r²SCAN+rVV10 with HSE06 band edges run on AgBiP2S6 (P-1), P vacancy, site 2i at 0.06 0.39 0.93 (remark: further charges may be stable) finished: emission linewidth at 300 K for electron capture by the 0 charge state = 0.45 eV